First-principles data

[HSE06] interstitial O in amorphous InGaZnO4 (cooled at 3 K/ps), at a site where it rests at charge 0 as a peroxide ion, with O bonded to Ga at 1.89 Å, Zn at 2.01 Å, Ga at 2.27 Å, and O bonded to Ga at 1.96 Å, Zn at 2.26 Å (remark: a learned potential made the glass; not checked against measurements, and a related check on crystals missed; the RPA puts such levels lower in energy; one site in one model): (-2/0) thermodynamic transition level below the conduction band edge = 0.98 eV